Relaxed structures from a DFT study of these cases, among others:
- the reaction Zr(OCH3)2* + F* + CH3OH(g) → Zr(OCH3)3* + HF(g) at the added Zr atom (originally bonded to 6 F) on β-ZrF4(100) with one added ZrF4 unit
- the reaction Zr(OCH3)3* + F* → ZrF(OCH3)3(g) at the added Zr atom (originally bonded to 6 F) on β-ZrF4(100) with one added ZrF4 unit
- the reaction Zr* + 4 F* → ZrF4(g) at the added Zr atom (originally bonded to 6 F) on β-ZrF4(100) with one added ZrF4 unit
- the reaction Zr* + 4 F* + 3 CH3OH(g) → ZrF(OCH3)3(g) + 3 HF(g) at the added Zr atom (originally bonded to 6 F) on β-ZrF4(100) with one added ZrF4 unit
- the etch reaction ZrF4(s) + 3 CH3OH(g) → ZrF(OCH3)3(g) + 3 HF(g) of bulk ZrF4 (C2/c)
- the reaction Zr(OCH3)2* + F* + Si(CH3)3(OCH3)(g) → Zr(OCH3)3* + SiF(CH3)3(g) at the added Zr atom (originally bonded to 6 F) on β-ZrF4(100) with one added ZrF4 unit
- the reaction Zr* + 4 F* + 3 Si(CH3)3(OCH3)(g) → ZrF(OCH3)3(g) + 3 SiF(CH3)3(g) at the added Zr atom (originally bonded to 6 F) on β-ZrF4(100) with one added ZrF4 unit
- the added Zr atom (originally bonded to 6 F) carrying 2 OCH3 (the surface has 2 F fewer) on β-ZrF4(100) with one added ZrF4 unit

They can include metastable forms and reference structures, such as a clean host or a free molecule. Learned potentials proposed many of the starting structures, and made any amorphous part.

A slab (C3F129H9O3Zr33), relaxed in r2SCAN+rVV10 with the first 54 atoms held:
177
Lattice="12.5928 0 0 3.1541 12.1914 0 0 0 35" pbc="T T F"
F 8.293 0.229 6.013
F 3.203 1.425 6
F 3.574 6.325 6.014
F 11.076 7.521 6
F 10.513 4.226 6.604
F 6.764 6.041 6.618
F 5.794 10.322 6.604
F 14.638 12.137 6.617
F 1.495 4.386 6.896
F 9.369 10.482 6.896
F 5.878 0.895 7.079
F 13.751 6.991 7.079
F 4.005 3.724 7.285
F 11.879 9.819 7.285
Zr 4.113 1.719 7.613
Zr 2.83 5.574 7.57
Zr 11.987 7.815 7.613
Zr 10.704 11.67 7.57
F 10.845 2.102 8.087
F 6.126 8.197 8.088
F 8.74 5.354 8.188
F 4.021 11.45 8.188
F 11.486 5.972 8.32
F 6.767 12.068 8.32
F 4.787 5.819 8.4
F 12.66 11.915 8.4
Zr 11.532 0.152 8.48
Zr 10.416 4.125 8.471
Zr 6.812 6.248 8.48
Zr 5.697 10.221 8.471
F 7.436 0.999 9.049
F 2.662 2.151 9
F 2.717 7.094 9.049
F 10.536 8.247 9.001
F 0.376 1.393 9.327
F 5.309 2.244 9.284
F 8.855 3.015 9.265
F 12.305 3.808 9.312
F 6.688 4.335 9.289
F 8.249 7.488 9.327
F 13.182 8.34 9.285
F 4.135 9.111 9.265
F 7.586 9.904 9.312
F 14.561 10.431 9.289
F 2.225 4.56 9.396
F 10.1 10.656 9.396
F 10.72 0.757 10.428
Zr 7.088 2.545 10.386
Zr 1.327 2.974 10.4
F 10.132 5.055 10.414
F 6.001 6.853 10.428
Zr 2.369 8.641 10.386
Zr 9.201 9.069 10.4
F 5.413 11.15 10.414
F 6.234 0.946 11.433
F 1.841 1.197 11.45
F 14.048 7.059 11.443
F 11.021 9.448 11.413
F 8.648 1.645 11.489
F 3.077 3.361 11.511
F 5.623 3.506 11.531
F 8.032 4.05 11.464
F 13.394 4.65 11.539
F 9.709 7.293 11.455
F 3.916 7.739 11.493
F 3.311 10.155 11.451
F 12.285 2.459 11.563
F 7.552 8.55 11.551
F 13.513 9.555 11.585
F 8.683 10.705 11.586
Zr 9.381 5.385 12.346
Zr 4.664 11.485 12.335
F 12.225 0.106 12.357
Zr 10.606 1.462 12.371
F 10.3 3.486 12.384
F 7.481 6.183 12.367
Zr 5.89 7.563 12.372
F 5.567 9.585 12.387
F 5.08 5.694 12.75
F 11.39 5.678 12.812
F 6.67 11.772 12.751
F 12.987 11.774 12.771
F 4.609 1.793 13.038
Zr 12.139 9.911 13.145
F 10.59 11.337 13.066
Zr 4.315 3.819 13.164
F 2.683 5.166 13.182
Zr 13.405 5.991 13.167
Zr 8.673 12.098 13.166
F 12.443 7.889 13.253
F 10.339 9.009 13.777
F 2.214 7.422 13.874
F 1.532 0.654 13.97
F 6.868 1.235 14.045
F 9.275 1.783 13.975
F 6.224 3.607 14.046
F 13.11 3.976 13.989
F 8.637 4.298 14.021
F 9.338 6.71 13.962
F 4.606 7.903 13.994
F 3.871 10.44 14.012
F 11.802 1.846 14.088
F 2.75 2.803 14.115
F 7.137 8.001 14.063
F 14.059 9.793 14.103
F 8.361 10.288 14.198
F 4.725 0.365 15.063
Zr 1.005 2.302 15.118
Zr 7.813 2.725 15.145
F 4.215 4.63 15.1
F 12.937 6.187 15.132
Zr 8.895 8.4 15.13
Zr 3.061 8.833 15.101
F 11.938 10.622 15.115
F 10.861 7.635 15.706
F 9.651 3.081 16.142
F 4.838 9.321 16.101
F 0.166 0.636 16.186
F 8.237 0.911 16.214
F 1.902 3.938 16.221
F 3.495 7.072 16.176
F 13.876 8.289 16.173
F 2.532 1.473 16.344
F 6.1 2.229 16.296
F 8.31 6.827 16.346
F 7.405 4.32 16.382
F 7.423 9.137 16.432
F 9.809 9.83 16.373
F 12.214 2.999 16.483
F 15.22 10.289 16.581
Zr 4.487 1.141 17.04
Zr 3.392 5.16 17.019
F 11.589 5.272 17.085
Zr 12.333 7.191 17.076
Zr 11.22 11.198 17.068
F 6.743 11.458 17.125
F 5.418 5.723 17.165
F 13.272 11.823 17.235
F 4.087 3.201 17.337
F 9.34 12.081 17.309
F 14.13 6.091 17.446
F 12.056 9.311 17.478
Zr 10.73 3.445 17.886
F 9.244 4.884 17.931
Zr 5.961 9.64 17.891
Zr 15.204 11.85 17.9
Zr 7.37 5.749 17.982
F 10.408 7.304 18.037
F 4.534 11.353 18.218
F 6.627 7.648 18.301
F 11.829 1.616 18.511
F 4.371 8.851 18.647
F 9.379 2.354 18.663
F 4.379 1.085 18.919
F 3.484 5.223 18.908
F 11.285 11.369 18.943
F 6.63 4.425 19.115
O 12.483 7.111 19.178
F 11.175 4.521 19.51
H 14.383 7.901 19.509
F 6.939 10.063 19.471
F 14.687 11.078 19.543
O 8.454 6.382 19.745
C 13.68 7.208 19.975
H 14.146 6.229 20.071
Zr 10.544 6.773 20.085
O 10.261 8.506 20.737
H 7.372 7.841 20.772
H 6.761 6.162 20.931
C 7.651 6.792 20.875
H 9.176 10.241 20.867
H 13.412 7.595 20.959
H 10.909 10.386 21.234
C 10.027 9.755 21.348
F 10.988 5.953 21.764
H 8.22 6.65 21.797
H 9.815 9.606 22.409

A slab (C3F129H9O3Zr33), relaxed in r2SCAN+rVV10 with the first 54 atoms held:
177
Lattice="12.5928 0 0 3.1541 12.1914 0 0 0 35" pbc="T T F"
F 8.293 0.229 6.013
F 3.203 1.425 6
F 3.574 6.325 6.014
F 11.076 7.521 6
F 10.513 4.226 6.604
F 6.764 6.041 6.618
F 5.794 10.322 6.604
F 14.638 12.137 6.617
F 1.495 4.386 6.896
F 9.369 10.482 6.896
F 5.878 0.895 7.079
F 13.751 6.991 7.079
F 4.005 3.724 7.285
F 11.879 9.819 7.285
Zr 4.113 1.719 7.613
Zr 2.83 5.574 7.57
Zr 11.987 7.815 7.613
Zr 10.704 11.67 7.57
F 10.845 2.102 8.087
F 6.126 8.197 8.088
F 8.74 5.354 8.188
F 4.021 11.45 8.188
F 11.486 5.972 8.32
F 6.767 12.068 8.32
F 4.787 5.819 8.4
F 12.66 11.915 8.4
Zr 11.532 0.152 8.48
Zr 10.416 4.125 8.471
Zr 6.812 6.248 8.48
Zr 5.697 10.221 8.471
F 7.436 0.999 9.049
F 2.662 2.151 9
F 2.717 7.094 9.049
F 10.536 8.247 9.001
F 0.376 1.393 9.327
F 5.309 2.244 9.284
F 8.855 3.015 9.265
F 12.305 3.808 9.312
F 6.688 4.335 9.289
F 8.249 7.488 9.327
F 13.182 8.34 9.285
F 4.135 9.111 9.265
F 7.586 9.904 9.312
F 14.561 10.431 9.289
F 2.225 4.56 9.396
F 10.1 10.656 9.396
F 10.72 0.757 10.428
Zr 7.088 2.545 10.386
Zr 1.327 2.974 10.4
F 10.132 5.055 10.414
F 6.001 6.853 10.428
Zr 2.369 8.641 10.386
Zr 9.201 9.069 10.4
F 5.413 11.15 10.414
F 6.231 0.944 11.428
F 1.838 1.196 11.449
F 11.025 9.45 11.405
F 8.647 1.646 11.489
F 3.078 3.355 11.51
F 5.632 3.502 11.548
F 8.035 4.054 11.457
F 13.386 4.654 11.534
F 14.049 7.064 11.453
F 9.71 7.294 11.455
F 3.916 7.738 11.495
F 3.312 10.153 11.453
F 12.281 2.461 11.562
F 7.552 8.55 11.553
F 13.512 9.558 11.579
F 8.686 10.703 11.588
Zr 9.379 5.386 12.343
Zr 4.665 11.485 12.337
F 12.227 0.106 12.355
Zr 10.605 1.463 12.371
F 10.297 3.489 12.393
F 7.48 6.185 12.363
Zr 5.891 7.561 12.37
F 5.567 9.581 12.392
F 5.08 5.691 12.751
F 11.386 5.68 12.814
F 6.672 11.772 12.753
F 12.992 11.774 12.774
F 4.606 1.795 13.035
Zr 12.141 9.91 13.138
F 10.594 11.346 13.063
Zr 4.308 3.819 13.173
F 2.678 5.157 13.16
Zr 13.4 5.982 13.17
Zr 8.678 12.105 13.163
F 12.447 7.887 13.263
F 10.328 9.016 13.752
F 2.216 7.388 13.898
F 1.531 0.654 13.967
F 6.869 1.255 14.038
F 9.274 1.791 13.974
F 13.113 3.967 13.981
F 8.608 4.308 14.012
F 9.334 6.709 13.962
F 4.606 7.885 13.998
F 3.878 10.433 14.014
F 11.797 1.844 14.083
F 2.749 2.803 14.131
F 6.2 3.624 14.093
F 7.139 8 14.068
F 14.071 9.773 14.091
F 8.359 10.297 14.199
F 4.738 0.382 15.062
Zr 0.994 2.295 15.126
F 4.174 4.653 15.103
F 12.921 6.158 15.143
Zr 8.902 8.408 15.125
Zr 3.069 8.818 15.097
F 11.951 10.627 15.096
Zr 7.823 2.735 15.154
F 10.889 7.65 15.655
F 9.622 3.138 16.132
F 4.853 9.302 16.092
F 12.749 0.63 16.169
F 8.249 0.92 16.198
F 1.879 3.935 16.237
F 3.503 7.069 16.224
F 13.88 8.269 16.16
F 2.528 1.467 16.345
F 6.115 2.248 16.322
F 9.831 9.845 16.347
F 8.357 6.819 16.367
F 7.45 9.136 16.434
F 12.192 3.021 16.468
F 7.448 4.335 16.451
F 15.235 10.265 16.567
Zr 4.491 1.144 17.036
Zr 3.356 5.15 17.034
F 11.479 5.333 17.135
Zr 12.318 7.206 17.056
Zr 11.236 11.214 17.053
F 6.761 11.458 17.099
F 5.408 5.604 17.196
F 13.286 11.815 17.203
F 4.068 3.193 17.344
F 9.351 12.091 17.302
F 12.089 9.339 17.443
F 14.078 6.092 17.47
Zr 10.743 3.423 17.925
Zr 5.959 9.661 17.881
Zr 15.213 11.822 17.893
Zr 7.354 5.772 17.979
F 10.355 7.508 17.96
F 9.244 4.864 18.21
F 6.493 7.624 18.18
F 4.565 11.398 18.199
F 11.846 1.557 18.482
F 9.384 2.271 18.618
F 4.353 8.944 18.676
F 4.384 1.07 18.916
F 3.43 5.211 18.922
F 11.303 11.381 18.928
O 12.384 7.204 19.178
F 6.715 4.609 19.314
F 7.029 10.013 19.414
F 11.565 4.125 19.508
F 8.419 6.765 19.542
F 14.689 11.031 19.525
H 14.366 7.671 19.62
C 13.548 7.069 20.018
Zr 10.399 7.285 20.023
H 13.851 6.025 20.064
O 10.203 9.032 20.677
H 9.171 10.789 20.864
H 13.302 7.432 21.017
C 9.95 10.229 21.382
H 10.861 10.825 21.413
O 10.722 6.129 21.496
H 10.445 4.207 22.159
H 12.12 4.785 22.166
C 11.082 5.073 22.348
H 9.622 9.995 22.397
H 10.969 5.385 23.388

A slab (C3F129H9O3Zr33), relaxed in r2SCAN+rVV10 with the first 54 atoms held:
177
Lattice="12.5928 0 0 3.1541 12.1914 0 0 0 35" pbc="T T F"
F 8.293 0.229 6.013
F 3.203 1.425 6
F 3.574 6.325 6.014
F 11.076 7.521 6
F 10.513 4.226 6.604
F 6.764 6.041 6.618
F 5.794 10.322 6.604
F 14.638 12.137 6.617
F 1.495 4.386 6.896
F 9.369 10.482 6.896
F 5.878 0.895 7.079
F 13.751 6.991 7.079
F 4.005 3.724 7.285
F 11.879 9.819 7.285
Zr 4.113 1.719 7.613
Zr 2.83 5.574 7.57
Zr 11.987 7.815 7.613
Zr 10.704 11.67 7.57
F 10.845 2.102 8.087
F 6.126 8.197 8.088
F 8.74 5.354 8.188
F 4.021 11.45 8.188
F 11.486 5.972 8.32
F 6.767 12.068 8.32
F 4.787 5.819 8.4
F 12.66 11.915 8.4
Zr 11.532 0.152 8.48
Zr 10.416 4.125 8.471
Zr 6.812 6.248 8.48
Zr 5.697 10.221 8.471
F 7.436 0.999 9.049
F 2.662 2.151 9
F 2.717 7.094 9.049
F 10.536 8.247 9.001
F 0.376 1.393 9.327
F 5.309 2.244 9.284
F 8.855 3.015 9.265
F 12.305 3.808 9.312
F 6.688 4.335 9.289
F 8.249 7.488 9.327
F 13.182 8.34 9.285
F 4.135 9.111 9.265
F 7.586 9.904 9.312
F 14.561 10.431 9.289
F 2.225 4.56 9.396
F 10.1 10.656 9.396
F 10.72 0.757 10.428
Zr 7.088 2.545 10.386
Zr 1.327 2.974 10.4
F 10.132 5.055 10.414
F 6.001 6.853 10.428
Zr 2.369 8.641 10.386
Zr 9.201 9.069 10.4
F 5.413 11.15 10.414
F 6.207 0.976 11.45
F 14.052 7.056 11.43
F 11.032 9.43 11.394
F 1.844 1.198 11.456
F 8.644 1.624 11.486
F 3.092 3.371 11.499
F 5.62 3.513 11.543
F 8.041 4.022 11.47
F 9.704 7.299 11.46
F 3.921 7.735 11.509
F 7.544 8.555 11.541
F 3.322 10.14 11.473
F 12.287 2.456 11.566
F 13.411 4.641 11.553
F 13.522 9.571 11.582
F 8.668 10.724 11.551
F 12.232 0.1 12.349
Zr 9.38 5.379 12.337
F 7.485 6.162 12.302
Zr 4.672 11.487 12.349
Zr 10.605 1.463 12.366
F 10.303 3.481 12.377
Zr 5.892 7.559 12.366
F 5.581 9.595 12.413
F 5.087 5.704 12.826
F 11.39 5.685 12.778
F 6.676 11.808 12.758
F 13.012 11.778 12.782
F 10.601 11.354 12.945
F 4.636 1.8 13.133
Zr 12.137 9.925 13.123
Zr 4.308 3.809 13.175
F 2.683 5.174 13.233
Zr 13.395 5.995 13.171
F 12.44 7.894 13.216
Zr 8.693 12.097 13.167
F 2.225 7.454 13.824
F 10.375 9.027 13.778
F 1.497 0.617 13.992
F 9.27 1.789 13.976
F 2.646 2.784 13.998
F 6.274 3.6 14.04
F 13.053 4.005 14.01
F 8.659 4.312 14.023
F 9.343 6.699 13.954
F 7.16 7.911 14.002
F 4.648 7.952 14.048
F 6.891 1.179 14.129
F 11.784 1.837 14.091
F 8.37 10.262 14.089
F 3.879 10.409 14.07
F 13.983 9.767 14.154
F 4.77 0.304 15.116
Zr 0.971 2.315 15.121
F 4.209 4.433 15.14
F 12.899 6.227 15.116
Zr 8.901 8.394 15.088
Zr 3.052 8.798 15.106
F 11.829 10.818 15.054
Zr 7.85 2.745 15.169
F 10.794 7.635 15.731
F 3.532 6.911 16.066
F 7.251 9.172 16.11
F 0.188 0.681 16.228
F 9.638 3.134 16.153
F 1.918 3.847 16.202
F 14.036 8.192 16.224
F 8.268 0.96 16.302
F 2.594 1.449 16.269
F 6.091 2.323 16.319
F 9.727 9.894 16.291
F 7.505 4.374 16.442
F 15.061 10.404 16.433
F 12.182 3.078 16.498
F 8.36 6.937 16.457
F 4.629 9.155 16.481
Zr 4.511 1.201 17.029
Zr 3.353 5.116 17.047
Zr 11.178 11.178 17.033
Zr 12.358 7.243 17.118
F 12.166 9.404 17.09
F 5.433 5.478 17.164
F 6.791 11.497 17.2
F 11.468 5.404 17.283
F 9.372 12.162 17.324
F 14.081 5.936 17.379
F 4.021 3.166 17.496
F 13.12 11.784 17.581
Zr 6.135 9.682 17.846
Zr 15.172 11.82 17.882
Zr 10.728 3.494 17.984
Zr 7.332 5.813 17.992
F 6.236 7.612 18.01
F 10.545 7.759 18.139
F 4.489 11.178 18.068
F 9.199 4.914 18.253
F 11.769 1.537 18.46
F 8.075 9.565 18.455
F 9.342 2.346 18.673
F 4.465 1.041 18.923
F 3.503 5.365 18.91
F 12.994 7.645 18.862
O 10.732 10.519 18.951
H 8.083 0.36 19.181
F 6.719 4.752 19.418
F 8.3 7.074 19.38
F 11.609 4.001 19.585
F 14.86 11.046 19.576
F 5.701 9.581 19.687
C 10.778 11.72 19.749
Zr 9.631 8.722 19.793
H 9.774 12.027 20.038
H 11.413 11.551 20.619
O 10.86 7.87 20.94
H 7.487 11.44 20.992
O 8.707 9.782 21.085
H 11.656 6.035 21.391
H 12.802 7.388 21.358
C 11.792 7.089 21.642
C 7.853 10.7 21.711
H 6.994 10.175 22.133
H 8.385 11.216 22.515
H 11.655 7.229 22.717

A slab (C3F129H9O3Zr33), relaxed in r2SCAN+rVV10 with the first 54 atoms held:
177
Lattice="12.5928 0 0 3.1541 12.1914 0 0 0 35" pbc="T T F"
F 8.293 0.229 6.013
F 3.203 1.425 6
F 3.574 6.325 6.014
F 11.076 7.521 6
F 10.513 4.226 6.604
F 6.764 6.041 6.618
F 5.794 10.322 6.604
F 14.638 12.137 6.617
F 1.495 4.386 6.896
F 9.369 10.482 6.896
F 5.878 0.895 7.079
F 13.751 6.991 7.079
F 4.005 3.724 7.285
F 11.879 9.819 7.285
Zr 4.113 1.719 7.613
Zr 2.83 5.574 7.57
Zr 11.987 7.815 7.613
Zr 10.704 11.67 7.57
F 10.845 2.102 8.087
F 6.126 8.197 8.088
F 8.74 5.354 8.188
F 4.021 11.45 8.188
F 11.486 5.972 8.32
F 6.767 12.068 8.32
F 4.787 5.819 8.4
F 12.66 11.915 8.4
Zr 11.532 0.152 8.48
Zr 10.416 4.125 8.471
Zr 6.812 6.248 8.48
Zr 5.697 10.221 8.471
F 7.436 0.999 9.049
F 2.662 2.151 9
F 2.717 7.094 9.049
F 10.536 8.247 9.001
F 0.376 1.393 9.327
F 5.309 2.244 9.284
F 8.855 3.015 9.265
F 12.305 3.808 9.312
F 6.688 4.335 9.289
F 8.249 7.488 9.327
F 13.182 8.34 9.285
F 4.135 9.111 9.265
F 7.586 9.904 9.312
F 14.561 10.431 9.289
F 2.225 4.56 9.396
F 10.1 10.656 9.396
F 10.72 0.757 10.428
Zr 7.088 2.545 10.386
Zr 1.327 2.974 10.4
F 10.132 5.055 10.414
F 6.001 6.853 10.428
Zr 2.369 8.641 10.386
Zr 9.201 9.069 10.4
F 5.413 11.15 10.414
F 6.216 0.951 11.438
F 9.705 7.29 11.44
F 1.828 1.189 11.451
F 8.642 1.642 11.49
F 3.087 3.333 11.495
F 5.619 3.483 11.542
F 8.026 4.054 11.467
F 13.388 4.651 11.533
F 14.082 7.056 11.458
F 3.918 7.742 11.488
F 10.969 9.439 11.499
F 3.305 10.155 11.459
F 8.68 10.737 11.546
F 12.283 2.461 11.562
F 7.557 8.559 11.559
F 13.494 9.567 11.561
Zr 9.38 5.393 12.344
Zr 4.661 11.484 12.346
F 12.214 0.102 12.376
Zr 10.607 1.468 12.37
F 10.293 3.489 12.378
F 7.489 6.194 12.366
Zr 5.886 7.562 12.366
F 5.564 9.583 12.39
F 5.088 5.689 12.739
F 11.389 5.683 12.769
F 6.669 11.779 12.771
F 12.971 11.779 12.765
F 4.612 1.788 13.131
F 2.689 5.164 13.114
F 10.571 11.282 13.145
Zr 4.308 3.82 13.166
Zr 13.4 5.978 13.159
F 12.485 7.879 13.189
Zr 12.174 9.909 13.178
Zr 8.685 12.088 13.157
F 9.374 6.768 13.943
F 1.517 0.656 13.971
F 6.901 1.27 13.969
F 9.298 1.801 13.979
F 6.23 3.651 14.047
F 13.11 4.031 14.02
F 8.643 4.334 14.029
F 2.18 7.309 14.015
F 4.559 7.881 13.978
F 10.527 8.952 14.038
F 8.357 10.162 14.044
F 3.893 10.432 14.029
F 11.815 1.885 14.076
F 2.696 2.824 14.064
F 7.074 7.981 14.068
F 14.11 9.732 14.067
F 4.859 0.211 15.097
Zr 1 2.311 15.129
Zr 7.808 2.738 15.126
F 4.181 4.629 15.09
F 12.678 6.223 15.107
Zr 8.834 8.415 15.138
Zr 3.095 8.812 15.133
F 12.065 10.691 15.124
F 9.622 3.128 16.137
F 4.883 9.293 16.096
F 12.749 0.676 16.185
F 8.226 0.929 16.185
F 6.065 2.211 16.223
F 1.92 3.904 16.235
F 8.082 6.766 16.178
F 10.486 7.564 16.184
F 13.884 8.274 16.177
F 9.772 10.01 16.245
F 2.582 1.447 16.269
F 3.511 7.072 16.261
F 7.381 4.284 16.435
F 12.192 3.086 16.467
F 7.467 9.148 16.486
F 2.666 10.288 16.572
Zr 12.333 7.162 17.023
Zr 11.233 11.223 17.047
Zr 4.499 1.108 17.052
Zr 3.402 5.137 17.06
F 6.762 11.437 17.137
F 11.28 5.347 17.199
F 5.418 5.645 17.212
F 13.3 11.792 17.208
F 4.103 3.184 17.352
F 14.053 6.033 17.406
F 11.968 9.255 17.359
F 9.389 12.159 17.442
Zr 10.711 3.341 17.919
Zr 5.951 9.622 17.944
Zr 15.216 11.855 17.915
Zr 7.434 5.779 17.955
F 4.542 11.361 18.209
F 8.986 4.409 18.294
F 6.618 7.656 18.315
F 12.015 1.621 18.511
F 9.551 1.942 18.523
F 4.319 8.864 18.626
F 9.048 6.779 18.755
F 4.313 1.101 18.92
F 3.39 5.209 18.936
H 13.829 8.241 18.87
F 11.34 11.24 18.926
O 12.058 7.106 19
F 6.65 5.038 19.498
F 6.868 10.114 19.522
F 14.663 11.063 19.531
F 11.25 4.289 19.555
C 13.124 7.863 19.628
H 12.697 8.717 20.151
H 13.667 7.205 20.303
Zr 10.471 6.374 20.507
H 9.49 10.079 20.702
H 8.286 3.4 21.099
O 10.099 8.152 21.055
O 9.131 5.264 21.279
C 9.539 9.353 21.517
F 12.001 6.019 21.617
C 8.37 4.218 21.82
H 8.528 9.181 21.893
H 7.365 4.57 22.06
H 10.156 9.762 22.32
H 8.85 3.844 22.728

A slab (C3F129H9O3Zr33), relaxed in r2SCAN+rVV10 with the first 54 atoms held:
177
Lattice="12.5928 0 0 3.1541 12.1914 0 0 0 35" pbc="T T F"
F 8.293 0.229 6.013
F 3.203 1.425 6
F 3.574 6.325 6.014
F 11.076 7.521 6
F 10.513 4.226 6.604
F 6.764 6.041 6.618
F 5.794 10.322 6.604
F 14.638 12.137 6.617
F 1.495 4.386 6.896
F 9.369 10.482 6.896
F 5.878 0.895 7.079
F 13.751 6.991 7.079
F 4.005 3.724 7.285
F 11.879 9.819 7.285
Zr 4.113 1.719 7.613
Zr 2.83 5.574 7.57
Zr 11.987 7.815 7.613
Zr 10.704 11.67 7.57
F 10.845 2.102 8.087
F 6.126 8.197 8.088
F 8.74 5.354 8.188
F 4.021 11.45 8.188
F 11.486 5.972 8.32
F 6.767 12.068 8.32
F 4.787 5.819 8.4
F 12.66 11.915 8.4
Zr 11.532 0.152 8.48
Zr 10.416 4.125 8.471
Zr 6.812 6.248 8.48
Zr 5.697 10.221 8.471
F 7.436 0.999 9.049
F 2.662 2.151 9
F 2.717 7.094 9.049
F 10.536 8.247 9.001
F 0.376 1.393 9.327
F 5.309 2.244 9.284
F 8.855 3.015 9.265
F 12.305 3.808 9.312
F 6.688 4.335 9.289
F 8.249 7.488 9.327
F 13.182 8.34 9.285
F 4.135 9.111 9.265
F 7.586 9.904 9.312
F 14.561 10.431 9.289
F 2.225 4.56 9.396
F 10.1 10.656 9.396
F 10.72 0.757 10.428
Zr 7.088 2.545 10.386
Zr 1.327 2.974 10.4
F 10.132 5.055 10.414
F 6.001 6.853 10.428
Zr 2.369 8.641 10.386
Zr 9.201 9.069 10.4
F 5.413 11.15 10.414
F 6.2 0.941 11.428
F 9.725 7.297 11.424
F 1.825 1.185 11.46
F 8.64 1.635 11.478
F 3.095 3.31 11.476
F 8.024 4.059 11.463
F 13.375 4.644 11.538
F 14.098 7.063 11.482
F 3.92 7.743 11.478
F 10.958 9.46 11.53
F 13.473 9.579 11.537
F 3.299 10.158 11.459
F 12.283 2.46 11.561
F 5.623 3.454 11.566
F 7.564 8.562 11.553
F 8.706 10.737 11.566
Zr 9.385 5.407 12.328
F 12.213 0.102 12.385
Zr 10.61 1.473 12.373
F 10.292 3.498 12.363
F 7.499 6.208 12.36
Zr 5.884 7.557 12.365
F 5.562 9.576 12.374
Zr 4.665 11.483 12.357
F 5.091 5.677 12.721
F 11.389 5.677 12.769
F 6.68 11.766 12.808
F 12.977 11.777 12.804
F 2.693 5.172 13.031
F 4.583 1.781 13.173
Zr 4.276 3.813 13.162
Zr 13.394 5.956 13.17
F 12.497 7.863 13.169
Zr 12.192 9.895 13.177
F 10.591 11.29 13.248
Zr 8.705 12.102 13.163
F 6.903 1.365 13.885
F 9.303 1.843 13.946
F 9.401 6.807 13.919
F 1.5 0.636 13.998
F 8.626 4.386 14.006
F 4.527 7.845 13.956
F 14.139 9.66 14.007
F 8.378 10.15 14.047
F 3.907 10.406 14.013
F 11.827 1.906 14.081
F 2.645 2.835 14.069
F 6.181 3.718 14.088
F 13.125 4.081 14.1
F 7.067 8.011 14.055
F 10.582 8.946 14.098
F 2.144 7.204 14.151
F 4.992 0.193 15.137
Zr 7.809 2.809 15.101
F 4.089 4.665 15.066
F 12.562 6.262 15.127
Zr 8.838 8.423 15.144
Zr 3.108 8.799 15.142
Zr 0.969 2.265 15.211
F 12.153 10.617 15.187
F 8.229 0.923 16.038
F 4.932 9.253 16.046
F 9.612 3.151 16.082
F 8.041 6.742 16.056
F 2.673 1.378 16.237
F 6.092 2.234 16.217
F 13.816 8.33 16.199
F 9.832 10.092 16.237
F 12.749 0.694 16.282
F 1.923 3.802 16.327
F 3.519 7.109 16.341
F 10.477 7.584 16.281
F 12.146 3.118 16.503
F 7.428 4.282 16.475
F 7.523 9.131 16.523
F 2.692 10.307 16.453
Zr 3.403 5.116 17.049
Zr 12.361 7.138 17.004
Zr 11.293 11.321 16.977
Zr 4.558 1.134 17.061
F 5.394 5.524 17.176
F 7.02 11.41 17.222
F 13.282 11.865 17.199
F 14.069 6.005 17.309
F 4.115 3.171 17.371
F 6.397 0.069 17.52
F 11.478 5.397 17.488
F 11.889 9.271 17.558
F 4.701 11.491 17.842
Zr 7.403 5.906 17.931
Zr 5.912 9.702 17.898
Zr 10.619 3.314 17.97
F 6.202 7.659 18.123
Zr 15.262 11.683 18.071
F 9.139 4.732 18.247
F 11.616 1.463 18.385
F 9.166 2.134 18.474
F 8.662 7.208 18.607
F 4.149 9.251 18.611
F 14.063 10.158 18.837
F 4.475 1.14 18.946
F 3.358 5.212 18.935
O 12.698 7.476 19.025
O 11.397 11.185 19.051
F 6.748 5.121 19.526
F 6.863 9.975 19.519
F 11.388 3.809 19.642
H 7.706 0.872 19.766
Zr 12.278 9.405 19.833
H 12.729 5.568 19.856
F 3.121 11.813 19.896
C 13.176 6.544 20.031
H 14.261 6.491 19.979
C 10.726 12.019 20.036
H 9.67 11.755 20.066
O 10.652 8.86 20.605
H 8.603 8.902 20.729
H 12.86 6.9 21.016
H 11.188 11.842 21.01
H 9.376 7.394 21.251
C 9.458 8.482 21.255
F 13.237 9.752 21.437
H 9.481 8.846 22.284
